Calculated properties

Compound & Symmetry & System & expt. & Method & Remark & Result \\
\hline
IrO2 & P42/mnm & - & formation enthalpy = -240.2 kJ/mol, or -0.8298 eV/atom & r2SCAN+rVV10 on rescaled r2SCAN geometries & - & energy of formation -0.94 eV/atom \\
monoclinic HfO₂ & P2₁/c & defect pair of a vacancy on the O sublattice and O-site N, ground-state structure at each charge state q & - & DFT (r2SCAN) & not checked against measurements & relaxation volume (charge +1, Fermi level at the valence band top) 0.8 Å³; relaxation volume (charge +1, Fermi level at the conduction band bottom) 1.7 Å³; slope of the formation energy with tensile biaxial strain in the (001) plane (charge +1, Fermi level at the valence band top) 16 meV/%; slope of the formation energy with tensile strain under uniaxial stress along [100] (charge +1, Fermi level at the valence band top) 12 meV/% \\
OH-terminated a-SiO₂, 4.1 OH/nm² & - & etch step (*O)3SiF + HF(g) → (*O)2SiF2 + *OH (HF breaking the Si-O back bond, with a neighbouring group of the surface as the proton's relay), initial Si site coordination: 1 F at 1.59 Å + 3 O at 1.60/1.63/1.63 Å, A_cell = 1.45 nm² & - & transition-state theory on HSE06-D3(BJ)//r2SCAN+rVV10 & r2SCAN+rVV10 missed its lab check on barriers; one patch of a glass that a learned potential made; one site of one small amorphous model; the reference surface relaxed to a lower form; the surface is metastable, as it has a lower form & log10 of the rate of crossing the barrier in s⁻¹ (from the gas at 1 Torr, per free site, 25 °C) -19.2; log10 of the rate of crossing the barrier in s⁻¹ (from the gas at 1 Torr, per free site, 250 °C) -10.2; log10 of the rate of crossing the barrier in s⁻¹ (from the gas at 1 Torr, per free site, 600 °C) -5.4; log10 of the rate constant of crossing the barrier in s⁻¹ (from the adsorbed state, 25 °C) -17.8; log10 of the rate constant of crossing the barrier in s⁻¹ (from the adsorbed state, 250 °C) -4.9; log10 of the rate constant of crossing the barrier in s⁻¹ (from the adsorbed state, 600 °C) 1.9 \\
amorphous InGaZnO4 & - & O atom (bonded to 1 In, 1 Ga and 1 Zn; 2.84 Å from the defect) at an O vacancy holding one H (charge +1; as H on metal; the missing O was bonded to 2 In, 1 Ga and 1 Zn; nearest metals In at 2.0 Å, Zn at 2.1 Å, Ga at 2.2 Å, In at 2.8 Å and Zn at 3.2 Å) & - & HSE06 on r2SCAN geometries & such values missed their lab check; a learned potential made the glass & quadrupole coupling C_Q of ¹⁷O 5.15 MHz \\
reaction Mo(PhEt)* + O* → Mo* + cyclo[C(CH2CH3)(O)CHCHCHCHCH]* on Mo(321) & - & PhEt: ethylbenzene & - & harmonic transition-state theory on r2SCAN+rVV10//rev-vdW-DF2 & the same calculation in rev-vdW-DF2 missed its lab check on barriers; the saddle is only one stage's, and another may be higher; the barrier may be too low, as DFT didn't follow the whole path; DFT didn't follow the whole path & log10 of the forward rate constant in s⁻¹ (200 °C, per site at unit coverages) -15.5; log10 of the forward rate constant in s⁻¹ (300 °C, per site at unit coverages) -10.5; log10 of the forward rate constant in s⁻¹ (400 °C, per site at unit coverages) -7.1; log10 of the backward rate constant in s⁻¹ (300 °C, per site at unit coverages) 5.8 \\
diffusion of the interstitial C along the Σ5 (310)[001] symmetric tilt grain boundary in CsCl-type RuAl & - & - & - & RPBE & not checked against measurements & migration barrier (along [001]) 0.46 eV; migration barrier (along [1-30]) 1.94 eV; migration barrier in the easiest direction minus the bulk's -1.09 eV; migration barrier in the easiest direction minus the bulk's, plus the segregation energy -1.90 eV \\
two-atom system of uncharged Fe and Cd in free space & - & head-on impact, CM-frame energies, lowest electronic state obtained & - & scalar-relativistic PBE0 & not checked against measurements & distance of closest approach (at 1000 eV) 0.608 Å; distance of closest approach (at 3000 eV) 0.433 Å \\
the aqueous cleavage of the Si-N bond of Si(NH2)3-NHSiH3 (a cluster model of silicon nitride) by HF2⁻ with NH4⁺ & - & 3 further explicit waters, etchant at 1 mol/L, its parts already together, associative path & - & LC-ωPBE-D3(BJ)/SMD//B3LYP-D4 & this method missed its lab check; in ωB97M-V/SMD it lies below a neighboring minimum, so is no barrier from that side & Gibbs energy of the second transition state relative to the separated reactants (H transfer, 25 °C) -17.0 kJ/mol; Gibbs energy of the fourth transition state relative to the separated reactants (Si-N breaks, 25 °C) 6.8 kJ/mol \\
Ag substituting for Ni at the Σ3 (112)[1-10] symmetric tilt grain boundary in CsCl-type NiAl & - & 2.49 solute atoms per nm² & - & PBEsol + Landauer transport & the same calculation in r2SCAN missed its lab check on pure metals' clean boundaries; may not be converged & specific resistance added to the clean boundary's 0.009 fΩ m²; specific resistance 0.289 fΩ m²; mean electron reflection probability 23.3 %; Landauer conductance per area 0.8053 ×10¹⁵ S/m² \\
In₃AlAs₄ & P4̄3m & As-site Cl, ordered alloy & - & hybrid DFT (HSE06) & a further charge may be stable & highest stable charge 2 e; lowest stable charge 0.00 e \\
arsenic on Si sites in the tetragonal MoSi₂(110) / Ta-terminated WC-type TaN(0001) coincidence interface & - & 0.71 nm² of interface per solute atom, surface cell ratio 4:9, relative rotation 0.1°, residual TaN strain 2.8% / 2.5% & - & DFT (r2SCAN) & not checked against measurements; an idealized interface, with no sites tried inside the TaN; the host has moments that may be an artifact; the conductor would break within itself first & free-surface segregation energy from a substitutional site in bulk MoSi2 (negative if bound) (solute on the MoSi2 fracture surface) -1.02 eV \\
reaction SiH₂CH₃* → CH₃* + SiH₂* on Si-terminated MnP-type RhSi(011) (axes b < a < c) & - & - & - & r2SCAN+rVV10//rev-vdW-DF2 & the same calculation in rev-vdW-DF2 missed its lab check & activation barrier from the adsorbed reactant 0.80 eV \\
gaseous Nb(OEt)⁻ & - & quartet, anion of: ethoxoniobium & - & ωB97M-V//ωB97X-D3(BJ) & - & electronic energy of the sextet relative to the quartet 0.44 eV \\
Rh(111) with a top layer of composition Rh0.75Ag0.25 & - & - & - & RPBE & the added element's arrangement is assumed & work function 4.83 eV \\
NH₂/NH-terminated β-Si₃N₄(0001) (6.0 and 6.0 nm⁻², respectively) & - & etch step (*N)2SiF2 + H2(g) → (*N)SiHF2 + *NH (H2 breaking the Si-N back bond; once the site has reacted with 1 HF; the site also has a dative bond to *NH2), 1.50 nm^2 surface supercell & - & HSE06-D3(BJ)//r2SCAN+rVV10 & r2SCAN+rVV10 missed its lab check on barriers; other bonds change too & reverse barrier 1.58 eV \\
HF-promoted aqueous-phase hydrolysis of the Si-O linkage in the Si(OSiH₃)(OH)₂-OSiH₃ cluster representing SiO₂ & - & 1 M etchant, 3 more waters treated explicitly, associative channel, distinct from the lowest-lying path found & - & ωB97M-V/SMD//B3LYP-D4 & this method missed its lab check & Gibbs energy barrier at 25 °C (largest rise from the reactants or any minimum reached first) 90.6 kJ/mol \\